With PBE0-D3(BJ)//ωB97X-D3(BJ), we obtain for the reaction TaF<sub>5</sub>(OH<sub>2</sub>)(g) + e⁻ → TaF<sub>4</sub>(OH<sub>2</sub>)⁻(g, weakly bound fragment complex) + F(g) (remark: not checked against measurements) a 0 K thermochemical limit for the reaction of 4.57 eV. Calculations on Sn migration by the interstitial mechanism in Si2N2O (Cmc21) (path: the lowest for long-range travel along one line, charge 0) with r²SCAN (remark: not checked against measurements) yield a lowest principal value of the elastic dipole difference, saddle point minus orientation-averaged ground state (positive = expansive) of 0.8 eV, a middle eigenvalue of ΔP = P<sub>saddle</sub> − ⟨P<sub>ground</sub> state⟩, with ⟨ ⟩ the average over orientations (positive for lattice expansion) of 5.8 eV and a ΔP<sub>max</sub>, largest principal elastic dipole of the transition state after subtracting the orientation-averaged ground-state dipole (positive for dilatation of the crystal) of 16.2 eV. With r2SCAN+rVV10//rev-vdW-DF2, we obtain for the reaction CH3CH(CH3)NCCH2* → CH3C(CH3)NCCH2* + H* on Si-terminated CoSi2(111) (remark: not checked against measurements) a ΔE<sub>rxn</sub> (species adsorbed separately) of 0.55 eV. Calculations on O interstitial in low-density amorphous InGaZnO<sub>4</sub> (4.75 g/cm³) (at a site where it rests at charge 0 as a peroxide ion, with O bonded to Zn at 1.96 Å, Ga at 2.13 Å, and O bonded to Zn at 2.02 Å, In at 2.16 Å) with HSE06 (relaxed in HSE06) (remark: a learned potential made the glass; not checked against measurements, and a related check on crystals missed; one site in one model) yield an effective electron–electron correlation energy U of 0.22 eV. With r2SCAN+rVV10//rev-vdW-DF2, we obtain for CH<sub>2</sub>CHC(O)CHCHC_ads on rhodium (211) (remark: the same calculation in rev-vdW-DF2 missed its lab check; the slab's lower magnetic state isn't used) an E<sub>f</sub> [CH<sub>4</sub>(g)/H<sub>2</sub>O(g)/H<sub>2</sub>(g) reference] of 5.57 eV. Calculations on the reaction Si-CH3 + HCl → Si-Cl + CH4 of one molecule with one Si-CH3 bond in hydrogenated amorphous SiCN with 39 atomic percent hydrogen (simulated as Si<sub>36</sub>N<sub>22</sub>C<sub>28</sub>H<sub>54</sub>) (at one 1.87 Å bond picked for a low transition state and for a low product, with the attacked Si bonded to 2 N and 2 C, and the leaving C to 3 H and 1 Si at angles of 110°, 111° and 113° to the bond, in the product) with r2SCAN+rVV10 (remark: the glass is a bond-switching model) yield a distance between the attacked Si and the Cl of the molecule of 2.10 Å. Calculations on gaseous AlMe2(O2CH)⁻ (doublet, anion of: (formato)dimethylaluminium) with ωB97X-D3(BJ) (remark: the ion is at best metastable) yield a distance from central Al to ligand C of 1.994 Å, a distance from central Al to ligand O of 1.822 Å, an angle subtended at Al by two C atoms of 111 °, a narrowest C–Al–O angle of 116 °, a largest ∠C–Al–O of 117 ° and an angle subtended at Al by two O atoms of 76 °. With B2GP-PLYP-D3(BJ)//ωB97X-D3(BJ), we obtain for the gas-phase dissociative electron attachment e⁻ + Ga(NHMe) → Ga + NHMe⁻ (remark: not checked against measurements) a 0 K thermochemical limit for the reaction of 3.03 eV. Calculations on the ligand exchange [Ca(H<sub>2</sub>O)<sub>8</sub>]²⁺ + C<sub>2</sub>H<sub>4</sub>NO<sub>2</sub>⁻ ⇄ [Ca(C<sub>2</sub>H<sub>4</sub>NO<sub>2</sub>)(H<sub>2</sub>O)<sub>5</sub>]⁺ + 3 H<sub>2</sub>O in aqueous medium (ligand, in any protonation state: glycinate) with PBE0-D3(BJ)/SMD//B3LYP-D4 with 12 explicit outer waters (remark: the same calculation in ωB97M-V/SMD missed its lab check; the method's mean absolute error on like measurements is 2.2 log units) yield a log stability constant (log₁₀ K) at 25 °C of 3.6. With ωB97M-V//ωB97X-D3(BJ), we obtain for the removal of one bromine atom from an isolated SnHBr<sub>2</sub> molecule to leave SnHBr (remark: not checked against measurements) a 0 K bond dissociation energy of 1.87 eV. With r²SCAN, we obtain for an In atom (bonded to 6 O at 2.17 to 2.30 Å) in amorphous In-Ga-Zn oxide (In:Ga:Zn = 3:1:1) (defect-free, quenched sample 2) (remark: such values missed their lab check, which had only other elements; a learned potential made the glass; the sign means little, as η is near 1) a ¹¹⁵In quadrupolar coupling constant C_Q of 105 MHz and a quadrupole asymmetry parameter η of 0.92. Calculations on gaseous RhCl2 with PW6B95-D3(BJ)//ωB97X-D3(BJ) (remark: the doublet is spin-contaminated, so the true gap may be twice this) yield an energy of the doublet relative to the quartet of 37.3 kJ/mol. Calculations on gas-phase negative ion formation via e⁻ + RhCl(PF₃)₂ → Rh(PF₃)₂⁻ + Cl with r2SCAN-D4//ωB97X-D3(BJ) (remark: not checked against measurements) yield a 0 K thermochemical limit for the reaction of 1.30 eV. With one-shot HSE06 on r2SCAN+rVV10 orbitals and geometries, we obtain for a (0001)-cut slab of B4 (wurtzite, P63mc) GaN with 3 cationic layers and vacuum on both sides (2×2 cell, adsorbates: OH⁻ (positive face) and H⁺ (negative face), coverage 3 per 35 Å² on each face) (remark: not checked against measurements; sensitive to the arrangement of H; the k-mesh can miss a band edge) a surface ionization energy at the positive end of the polarization of 7.47 eV, an ionization energy of the negative polar surface of 5.05 eV, an EA (positive polar face) of 4.14 eV, an electron affinity (negative polarization face) of 1.71 eV and a calculated bandgap (counting any surface states) of 3.33 eV. Calculations on the gas-phase ion-pair formation e⁻ + FeCpEt(CO) → FeEt(CO)⁺ (rearranged) + Cp⁻ + e⁻ with PBE0-D3(BJ)//ωB97X-D3(BJ) (remark: not checked against measurements; a ground state's spin is unsure) yield a 0 K thermochemical limit for the reaction of 8.27 eV. Calculations on the point defect Er<sub>Si</sub> in α-trisilicon tetranitride (6c Wyckoff site, 4 N neighbors at an average of 1.74 Å, chemical potentials referenced to the elemental phases (Δμ<sub>i</sub> = 0)) with HSE06 (remark: the guest's 4f shell is frozen; not checked against measurements) yield a defect formation energy at mid-gap of 1.41 eV, a q minimizing the formation energy E<sub>f</sub>(q) at E<sub>F</sub> = E<sub>g</sub>/2 above the VBM of -1 e, a formation energy (charge +1, Fermi level at VBM) of 1.33 eV and a formation energy (charge -1, Fermi level at VBM) of 4.47 eV. Calculations on an O atom (bonded to 4 In; 2.73 Å from the defect) at interstitial H (charge +1; as a hydroxyl; nearest metals Zn at 2.3 Å, In at 2.6 Å, In at 2.6 Å, Zn at 2.6 Å and In at 2.9 Å) in amorphous In-Zn oxide (In:Zn = 2:1) with LAK on r2SCAN geometries (remark: such values missed their lab check; a learned potential made the glass) yield an oxygen-17 quadrupolar coupling C_Q of 1.73 MHz. With ωB97M-V//ωB97X-D3(BJ), we obtain for the gas-phase dissociation AsEt2⁻ → AsEt⁻ + C2H5 (remark: not checked against measurements) a reaction energy for dissociation at 0 K of 2.43 eV. With PBE0-D3(BJ)//ωB97X-D3(BJ), we obtain for the gas-phase dissociative electron attachment e⁻ + Hf(SiMe3)Cl3 → HfCl3⁻ + SiMe3 (remark: not checked against measurements) a 0 K thermochemical limit for the reaction of 1.46 eV. Calculations on a pseudomorphic Cu monolayer on Ru(0001) with r2SCAN+rVV10 (remark: the added element's arrangement is assumed) yield a surface d-band centre of Cu, referenced to the Fermi energy of -2.45 eV. With PBEsol ΔSCF on r2SCAN+rVV10 geometries, we obtain for a C atom (bonded to O and Mo; one of 3 alike) of intact adsorbed Mo(CO)6 on clean (110) surface of molybdenum (adsorption density 0.89 nm⁻²) (remark: its lab check passed, but had no case like this; partly dissociated, with a bond stretched by over 18%) a C 1s binding energy (referenced to the Fermi level, calibrated to one measured line) of 286.06 eV. Calculations on gaseous In(CF3) (name: (trifluoromethyl)indium) with ωB97M-V//ωB97X-D3(BJ) yield a cation relaxation energy (E<sub>relaxed</sub> − E<sub>neutral</sub> geometry) of -0.68 eV and an energy change of the anion on relaxation from the neutral geometry of -0.07 eV. With r2SCAN on r2SCAN+rVV10 geometries, we obtain for a Hf atom (in Br2HHfO; bonded to O and 2 Br, and to 2 O of the surface) of the adsorbed product of the step O-HfBr3* + H2O → O-HfBr2(OH)* + HBr (earlier: HfBr4 binds at O-H and loses Br as HBr) on hydroxylated α-cristobalite SiO<sub>2</sub>(101) (single silanols, 4.9 OH/nm²) (adsorption density 0.61 nm⁻²) (remark: the product may have lower forms) a net Bader charge of the hafnium atom in the ground state of 2.46 e, a Bader atomic charge q(Hf) in the core-hole final state, hole charge counted of 2.50 e and a Bader electrons gained by the adsorbate upon core-hole creation (overestimates the charge transfer) of 0.27. With PBEsol on HSE06 geometries, we obtain for a vacancy of P in zinc-blende GaP (F-43m) (charge -2, spin 1/2, about C2 symmetry, nucleus: P with 4 Ga at 2.34 to 2.41 Å, 2.41 Å from the atom with the most spin, mean of 2 alike) (remark: this charge is never the stable one; the isotropic part lacks core polarization; in a test radical the isotropic part was over 25% off the all-electron value) an isotropic hfcc a(³¹P) of 75.7 MHz and a dipolar ³¹P hyperfine coupling T (A∥ = A<sub>iso</sub> + 2T) of 9.85 MHz. Calculations on the junction with 4 atomic layers of bcc Mo(110) sandwiched between two bcc W(110) electrodes (bottom-up, ≤ 0.4% lattice strain, aligned close-packed directions) with r²SCAN (remark: this method missed its lab check; an idealized interface) yield a thermodynamic work of adhesion, Mo/upper W interface of 6.57 J/m². Calculations on an antiparallel bilayer of SnSe2 on HfSe2 in AbC CbA stacking (sites labeled bottom to top, uppercase for anions and lowercase for cations, strained to the same lattice parameter) with r2SCAN+rVV10 (remark: not checked against measurements) yield an energy referenced to the AbC AcB stacking order of 75.59 meV per unit cell, an interlayer separation measured between the facing planes of atoms of 3.774 Å and an out-of-plane potential difference (top minus bottom, in vacuum) of 46.8 mV. Calculations on the gas-phase dissociative electron attachment e⁻ + ZrCl3(acac) → ZrCl3 + acac⁻ (acac: acetylacetonato) with B2GP-PLYP-D3(BJ)//ωB97X-D3(BJ) (remark: not checked against measurements) yield a 0 K thermochemical limit for the reaction of 2.57 eV. With ωB97M-V/SMD//B3LYP-D4 with no outer waters and a literature proton hydration energy, we obtain for the aqueous equilibrium [PbF2(H2O)] ⇌ [PbF2(OH)]⁻ + H⁺ (remark: this method missed its lab check; the method's mean absolute error on like measurements is 4.1 log units) a pKa value at 25 °C of 10.1 and a standard free energy of reaction (ΔG°_r, 25 °C) of 57.5 kJ/mol. Calculations on ZrRhSn (P-62m) (r2SCAN structure) with LAK + Boltzmann transport with a constant mean free path (remark: the same calculation in r2SCAN missed its lab check; so anisotropic that a polycrystal's value can lie far from the mean; numerically unsure, as it hardly conducts in one direction) yield a weak-field ordinary Hall coefficient at 295 K with the magnetic field along the a axis of 17.1 ×10⁻¹⁰ m³/C, an ordinary Hall coefficient R<sub>0</sub> in the low-field limit (T = 295 K, H ∥ c, negative for electrons) of 32.5 ×10⁻¹⁰ m³/C and a directionally averaged low-field Hall coefficient R<sub>0</sub> at T = 295 K of 22.2 ×10⁻¹⁰ m³/C. With r2SCAN-D4//ωB97X-D3(BJ), we obtain for the gas-phase dissociation SnH2(CF3) → SnH2 + CF3 (remark: not checked against measurements) a 0 K bond dissociation energy of 1.65 eV. Calculations on an O atom (neighbours Zn at 1.95 Å (which has 4 O), Zn at 1.97 Å (4 O), In at 2.03 Å (5 O); 2.95 Å from the defect) at an O vacancy holding one H (charge -1; as H on metal; the missing O was bonded to 1 In, 1 Ga and 1 Zn; nearest metals Ga at 1.6 Å, In at 2.2 Å, Zn at 2.9 Å, In at 3.3 Å and In at 3.5 Å) in amorphous oxide with a metal composition of In:Ga:Zn = 5:1:6 with r2SCAN ΔSCF (remark: not checked against measurements; a learned potential made the glass; it may ionize in a larger cell; metals trap two of the electrons, and in HSE06 such forms are almost never as stable as charge +1; without the cell's charged background, about 0.2 eV higher per unit of positive charge) yield a XPS chemical shift ΔE<sub>b</sub> of the O 1s level relative to its mean in the defect-free film of -0.49 eV. With r2SCAN ΔSCF, we obtain for an O atom (neighbours Zn at 1.90 Å (which has 3 O), Zn at 1.98 Å (4 O), Zn at 1.98 Å (4 O), Zn at 2.07 Å (4 O); 2.48 Å from the defect) at an O vacancy holding one H (charge +1; as H on metal; the missing O was bonded to 1 In, 1 Ga and 2 Zn; nearest metals Ga at 1.7 Å, Zn at 2.1 Å, Zn at 2.3 Å, In at 2.8 Å and Ga at 3.5 Å) in amorphous oxide with a metal composition of In:Ga:Zn = 1:3:2 (remark: not checked against measurements; a learned potential made the glass; without the cell's charged background, about 0.2 eV higher per unit of positive charge) a XPS chemical shift ΔE<sub>b</sub> of the O 1s level relative to its mean in the defect-free film of -0.19 eV.